Computed values

When Te(010) surface (P2_12_12_1) (17.0 Å film) is calculated with TASK, the ionisation energy is 4.60 eV. Experiment gives Te (P3121) an ionisation energy of 4.9 eV (sum of gap and electron affinity).
We ran HSE12 on a sheet of Mo2SeTe3 (C2/m) (1 layer) (remark: doubtful) and found that its ionisation energy is 5.25 eV.
We ran MS0 on Ga3PAs2(100) surface (C2) (5.9 Å film) and found that its ionisation energy is 5.28 eV.
When substitutional Ge on the Sn site (GeSn) in a sheet of Ac2SnAt2 (1 in 7) is calculated with PBEsol, the ionisation energy is 4.38 eV.